First-principles data

Task: estimate the transition-state theory on rev-vdW-DF2//r²SCAN+rVV10 result for the reaction O-H* + MoF6 → O-MoF5* + HF on monoclinic HfO₂(001) (aminated, bridging NH₂: 3.8 nm⁻², bridging OH: 3.8 nm⁻²) (lateral cell area 1.06 nm², under 10 Pa of gas) (remark: this method missed its lab check on sticking probabilities; a lower path may exist; includes a surface proton's move; the slab has a lower form).
Answer: log10(r_net / s⁻¹) per site at 150 °C, competing reactions neglected 1.3, log10(r_net / s⁻¹) per site at 250 °C, competing reactions neglected 0.9, log10(r_net / s⁻¹) per site at 350 °C, competing reactions neglected 0.7 and log10(r_net / s⁻¹) per site at 450 °C, competing reactions neglected 0.6